Calculated properties

r2SCAN+rVV10 with HSE06 band edges run on P21/c La2SiO5(100) on C2/c NdNbO4(22-1) (remark: 4f levels left out) finished: barrier height for holes going from La2SiO5 to NdNbO4 = 0.10 eV, barrier height for electrons going from NdNbO4 to La2SiO5 = 1.16 eV
r2SCAN+rVV10 with HSE06 band edges run on calcium hexafluoroplatinate (11-20) [R-3] covered by sodium bromide (100) [Fm-3m] finished: barrier height for holes going from NaBr to CaPtF6 = 2.01 eV, barrier height for electrons going from CaPtF6 to NaBr = 2.71 eV
r2SCAN+rVV10 with HSE06 band edges run on P-4m2 AlInP2(100) [zincblende (110)] on P4/nmm LaCuOSe(102) finished: barrier height for holes going from AlInP2 to LaCuOSe = -0.25 eV, barrier height for electrons going from LaCuOSe to AlInP2 = -0.69 eV
r2SCAN+rVV10 with HSE06 band edges run on dysprosium chloride (010) [Cmcm] covered by silver indium sulfide (110) [I-42d] (remark: 4f levels left out) finished: barrier height for holes going from AgInS2 to DyCl3 = 2.24 eV, barrier height for electrons going from DyCl3 to AgInS2 = -1.09 eV
r2SCAN+rVV10 with HSE06 band edges run on Ba4As2O(001) [I4/mmm] covered by 4H silicon carbide (11-20) finished: barrier height for holes going from SiC to Ba4As2O = -0.80 eV, barrier height for electrons going from Ba4As2O to SiC = 1.20 eV
r2SCAN+rVV10 with HSE06 band edges run on Fm-3m K2O(110) on Pnma YF3(010) finished: barrier height for holes going from K2O to YF3 = 3.87 eV, barrier height for electrons going from YF3 to K2O = -3.22 eV
r2SCAN+rVV10 with HSE06 band edges run on HZO(110) [P-1] [baddeleyite (110)] covered by magnesium fluoride (101) [P4_2/mnm] finished: barrier height for holes going from MgF2 to HfZrO4 = -2.71 eV, barrier height for electrons going from HfZrO4 to MgF2 = 1.56 eV
r2SCAN+rVV10 with HSE06 band edges run on CdZnTe2(001) [P-4m2] [zincblende (100)] covered by indium arsenide (100) [F-43m], coincidence cell 4 (remark: not checked against measurements) finished: barrier height for holes going from InAs to CdZnTe2 = -0.10 eV, barrier height for electrons going from CdZnTe2 to InAs = -1.34 eV
r2SCAN+rVV10 with HSE06 band edges run on lithium hexafluorozirconate (10-10) [P-31m] covered by LiTa3O8(010) [C2/c] finished: barrier height for holes going from LiTa3O8 to Li2ZrF6 = 3.13 eV, barrier height for electrons going from Li2ZrF6 to LiTa3O8 = -0.95 eV
r2SCAN+rVV10 with HSE06 band edges run on Cmcm Sr3Sn2O7(100) on F-43m SiGe(110) finished: barrier height for holes going from Sr3Sn2O7 to SiGe = -3.12 eV, barrier height for electrons going from SiGe to Sr3Sn2O7 = 0.00 eV
r2SCAN+rVV10 run on F-43m AlP(110) on I-42d CuInS2(110), fit 2 (remark: this method missed its lab check) finished: barrier height for holes going from AlP to CuInS2 = -0.83 eV, barrier height for electrons going from CuInS2 to AlP = 0.70 eV
r2SCAN+rVV10 with HSE06 band edges run on boron carbide (010) [Cm] covered by magnesium hydride (100) [P4_2/mnm] finished: barrier height for holes going from MgH2 to B4C = -0.93 eV, barrier height for electrons going from B4C to MgH2 = 0.16 eV
r2SCAN+rVV10 with HSE06 band edges run on ScPdSb(100) [F-43m] covered by lanthanum oxyorthosilicate (010) [P2_1/c] finished: barrier height for holes going from La2SiO5 to ScPdSb = -4.38 eV, barrier height for electrons going from ScPdSb to La2SiO5 = 1.46 eV
r2SCAN+rVV10 with HSE06 band edges run on strontium orthotitanate (001) [I4/mmm] covered by CuBSe2(101) [I-42d] finished: barrier height for holes going from CuBSe2 to Sr2TiO4 = 1.76 eV, barrier height for electrons going from Sr2TiO4 to CuBSe2 = 0.57 eV
r2SCAN+rVV10 with HSE06 band edges run on strontium hydride (001) [Pnma] covered by zirconia(111) [P2_1/c] finished: barrier height for holes going from ZrO2 to SrH2 = -0.80 eV, barrier height for electrons going from SrH2 to ZrO2 = 0.19 eV
r2SCAN+rVV10 with HSE06 band edges run on SrMg2Sb2(0001) [P-3m1] covered by calcium zirconate (010) [Pnma] finished: barrier height for holes going from CaZrO3 to SrMg2Sb2 = -4.03 eV, barrier height for electrons going from SrMg2Sb2 to CaZrO3 = 0.31 eV
r2SCAN+rVV10 with HSE06 band edges run on scandium fluoride (110) [Pm-3m] covered by lead iodide (0001) [P6_3mc] [4H polytype] finished: barrier height for holes going from PbI2 to ScF3 = 6.36 eV
r2SCAN+rVV10 with HSE06 band edges run on cadmium diphosphide (100) [Pna2_1] covered by copper aluminum diselenide (103) [I-42d] finished: barrier height for holes going from CuAlSe2 to CdP2 = -0.41 eV, barrier height for electrons going from CdP2 to CuAlSe2 = -0.22 eV
r2SCAN+rVV10 run on cadmium germanium arsenide (110) [I-42d] covered by silver gallium selenide (110) [I-42d], coincidence cell 3 (remark: this method missed its lab check) finished: barrier height for holes going from AgGaSe2 to CdGeAs2 = -0.52 eV, barrier height for electrons going from CdGeAs2 to AgGaSe2 = 0.18 eV
r2SCAN+rVV10 with HSE06 band edges run on neodymium oxychloride (001) [P4/nmm] covered by silicon diselenide (110) [Ibam] (remark: 4f levels left out) finished: barrier height for holes going from SiSe2 to NdOCl = 1.00 eV, barrier height for electrons going from NdOCl to SiSe2 = -2.28 eV
r2SCAN+rVV10 with HSE06 band edges run on calcium zirconate (001) [Pnma] covered by antimony selenide (100) [Pnma] finished: barrier height for holes going from Sb2Se3 to CaZrO3 = 1.94 eV, barrier height for electrons going from CaZrO3 to Sb2Se3 = -2.36 eV
r2SCAN+rVV10 with HSE06 band edges run on alumina(100) [C2/m] covered by germanium dioxide (100) [P4_2/mnm] finished: barrier height for holes going from GeO2 to Al2O3 = -0.85 eV, barrier height for electrons going from Al2O3 to GeO2 = -3.74 eV
r2SCAN+rVV10 with HSE06 band edges run on zinc silicon nitride (010) [Pna2_1] covered by calcium carbonate (10-14) [R-3c] finished: barrier height for holes going from CaCO3 to ZnSiN2 = -1.74 eV, barrier height for electrons going from ZnSiN2 to CaCO3 = 0.51 eV
DFT-HSE06 run on CdZnTe2(100) [P-4m2] [zincblende (110)] covered by silver indium telluride (110) [I-42d] (remark: not checked against measurements) finished: barrier height for holes going from AgInTe2 to CdZnTe2 = 0.20 eV, barrier height for electrons going from CdZnTe2 to AgInTe2 = -0.53 eV
r2SCAN+rVV10 with HSE06 band edges run on gallium telluride (20-1) [C2/m] covered by AlGaN2(110) [Pmc2_1] [wurtzite (10-10)] finished: barrier height for holes going from AlGaN2 to GaTe = -1.29 eV, barrier height for electrons going from GaTe to AlGaN2 = 1.45 eV
r2SCAN+rVV10 with HSE06 band edges run on indium arsenide (110) [F-43m] covered by cadmium sulfide (110) [F-43m] finished: barrier height for holes going from CdS to InAs = -1.31 eV, barrier height for electrons going from InAs to CdS = 0.51 eV
r2SCAN+rVV10 with HSE06 band edges run on GST124(0001) [R-3m] covered by SrGeTeO6(11-22) [P312] finished: barrier height for holes going from SrGeTeO6 to GeSb2Te4 = -3.08 eV
r2SCAN+rVV10 with HSE06 band edges run on BaAu2O4(101) [I4_1/a] covered by thallium indium ditelluride (211) [I4/mcm] finished: barrier height for holes going from TlInTe2 to BaAu2O4 = 1.28 eV, barrier height for electrons going from BaAu2O4 to TlInTe2 = -0.81 eV
r2SCAN+rVV10 with HSE06 band edges run on CaIn2P2(10-10) [P6_3/mmc] covered by barium titanate (11-20) [R3m] finished: barrier height for holes going from BaTiO3 to CaIn2P2 = -3.92 eV, barrier height for electrons going from CaIn2P2 to BaTiO3 = -1.40 eV
r2SCAN+rVV10 with HSE06 band edges run on aluminum phosphide (110) [F-43m] covered by zinc silicon arsenide (110) [I-42d] (remark: not checked against measurements) finished: barrier height for holes going from ZnSiAs2 to AlP = 1.04 eV, barrier height for electrons going from AlP to ZnSiAs2 = 0.47 eV
r2SCAN+rVV10 with HSE06 band edges run on Pnma BaI2(001) on R-3c Ga2O3(10-11) finished: barrier height for holes going from BaI2 to Ga2O3 = 2.70 eV, barrier height for electrons going from Ga2O3 to BaI2 = 1.96 eV
r2SCAN+rVV10 with HSE06 band edges run on SrZnF4(112) [I4_1/a] covered by beryllium selenide (110) [F-43m] finished: barrier height for holes going from BeSe to SrZnF4 = 4.44 eV, barrier height for electrons going from SrZnF4 to BeSe = 0.12 eV